Calculated properties

crystal	functional	mean surface energy of the equilibrium shape, from slabs that a learned potential relaxed and DFT didn't [J/m²]	share of the equilibrium shape on its main form of face, from slabs that a learned potential relaxed and DFT didn't [%]	flatness of the equilibrium shape, from slabs that a learned potential relaxed and DFT didn't	elongation of the equilibrium shape, from slabs that a learned potential relaxed and DFT didn't	sphericity of the equilibrium shape, from slabs that a learned potential relaxed and DFT didn't
silicon (Si)	a learned potential, on slabs that it relaxed and DFT didn't	1.77	30	1	1	0.98